Simulation summary

ordered PdGe0.25Si0.75 (Pm); GGA-PBEsol; average of the 10 shortest interatomic distances from the Pd site 2.671 Å